Calculated properties

formula  system  functional  remark  result
reaction Si2H6* + Cl* → SiH3SiH2* + HCl* on Ru/Si-terminated CsCl-type RuSi(110) precovered with 7.2 Cl per nm²  0.97 nm² cell  optB88-vdW//rev-vdW-DF2  the same calculation in rev-vdW-DF2 missed its lab check on clean surfaces' barriers; an adsorbed state may be short-lived; the surface itself rearranges; an adsorbate has partly split; the barrier may be far too high, as the path may not begin at the reactant's lowest pose; the layer rearranges into a higher form than its reference, and a lower one may exist  activation barrier for the back reaction starting from separately adsorbed products 0.86 eV
SiH2I2* → SiHI2* + H* on a CoSi(100) slab (Co/Si-terminated) with a preadsorbed Cp coverage of 1.9 nm⁻²  1.56 nm² cell  RPBE//rev-vdW-DF2  -  activation barrier for the back reaction starting from separately adsorbed products 0.37 eV; apparent activation barrier, referenced to the gas-phase reactant -0.65 eV
the reaction SiH2I2* → SiHI2* + H* on Si-terminated tetragonal MoSi2(112) precovered with 5.6 I per nm²  1.24 nm² cell  rev-vdW-DF2  this method missed its lab check on clean surfaces' barriers; the surface itself rearranges; the layer rearranges into a higher form than its reference, and a lower one may exist; the barrier may be far too high, as the path may not begin at the reactant's lowest pose; the search may have missed a lower arrangement of the layer  activation barrier for the back reaction starting from separately adsorbed products 1.28 eV
SiH3Cl* → SiH3* + Cl* on Si-terminated tetragonal WSi2(112) with 14.5 preadsorbed Si atoms/nm²  1.24 nm² cell  rev-vdW-DF2  this method missed its lab check on clean surfaces' barriers; the surface itself rearranges; the search may have missed a lower arrangement of the layer  activation barrier for the back reaction starting from separately adsorbed products 1.85 eV
dissociation of adsorbed Si2H6 into 2 adsorbed SiH3 on Mo(110) with 1.7 preadsorbed (CH3)3CN per nm²  1.75 nm² cell  optB88-vdW//rev-vdW-DF2  the same calculation in rev-vdW-DF2 missed its lab check on clean surfaces' barriers; an adsorbed state may be short-lived; the path may rise further; only an estimate, as no saddle converged; further bonds break past the saddle  activation barrier for the back reaction starting from separately adsorbed products 4.28 eV
the reaction Si3H8* → SiH3SiH2SiH2* + H* on Si-terminated NiSi2(111) precovered with 15.6 Ni per nm²  1.15 nm² cell  r²SCAN+rVV10//rev-vdW-DF2  the same calculation in rev-vdW-DF2 missed its lab check on clean surfaces' barriers; an adsorbate has partly split; an adsorbed state may be short-lived  activation barrier for the back reaction starting from separately adsorbed products 0.95 eV
reaction HCOOH* → HCO* + OH* on Ru(10-15) precovered with 1.2 dmbd per nm²  1.69 nm² cell, dmbd: 2,3-dimethylbutadiene  rev-vdW-DF2  this method missed its lab check on clean surfaces' barriers  activation barrier for the back reaction starting from separately adsorbed products 1.56 eV
SiH3Cl* → SiH3* + Cl* on Si-terminated Mo3Si(110) with 8.9 Cl nm⁻² preadsorbed  1.35 nm² cell  r²SCAN+rVV10//rev-vdW-DF2  the same calculation in rev-vdW-DF2 missed its lab check on clean surfaces' barriers; the layer rearranges into a higher form than its reference, and a lower one may exist; the saddle has no imaginary mode on a rigid slab; DFT didn't follow the whole path  activation barrier for the back reaction starting from separately adsorbed products 1.01 eV